DFT results

compound  space group  case  functional  remark  result
cubic IrMoV₂  Fm3̄m, No. 225  Zr incorporated on the vanadium sublattice (Zr_{V}), sublattice concentration 1/16  HSE06 hybrid DFT  -  substitutional energy 0.22 eV
Ru2As3P  Pm  Bi substituting for P, 1 in 4  HSE06 hybrid DFT  -  substitutional energy 1.88 eV
monoclinic ScGa₅N₆  C2/m, No. 12  -  BEEF-vdW  -  electron band mass 0.38 m0
trigonal Ga₅InN₅Sb  P3m1, No. 156  neutral N monovacancy (V_{N}) (site 1 of 5), 36 atoms per supercell  r2SCAN-L  -  DOS near E_F (about ±0.4 eV) 0.098 states/eV per atom
trigonal Zn₅CdTe₆  P3m1, No. 156  neutral Te monovacancy (V_{Te}) (site 5 of 6), 36-atom cell, chemical potentials of the pure elements  BEEF-vdW  doubtful: it includes the strain energy of another functional's geometry  defect formation enthalpy ΔH_f 2.51 eV
trigonal In₃B₃P₅As  P3m1, No. 156  Cd incorporated on the In sublattice (Cd_{In}) (site 2 of 3), sublattice concentration 1/9  r2SCAN+SOC  -  DOS near E_F (about ±0.4 eV) 0.107 states/eV per atom
tetragonal SnIn₂CdAs₄  I4̄2m, No. 121  -  TASK  -  electron band mass 0.03 m0
monoclinic Ti₂CoS₄  C2/m, No. 12  (001) facet, 5.1 Å thick layer  HISS  -  DOS near E_F (about ±0.2 eV) 0.194 states/eV per atom
Y5Pd4In  P4/mmm  (101) surface, 10.3 Å film  r2SCAN meta-GGA  -  DOS near E_F (about ±0.2 eV) 0.575 states/eV per atom
tetragonal Pd₅YCaSi₂  P4/mmm, No. 123  neutral Pd monovacancy (V_{Pd}) (12-fold site), 36 atoms per supercell  r2SCAN+rVV10  -  DOS near E_F (about ±0.4 eV) 0.445 states/eV per atom
tetragonal Au₂Sr₄O  I4/mmm, No. 139  -  TM  doubtful: it includes the strain energy of another functional's geometry  ΔH_f -1.09 eV/atom
rhombohedral Pd₆La₂P  R3̄m, No. 166  (0001) facet, 22.6 Å thick layer  optB88-vdW  -  work function 4.39 eV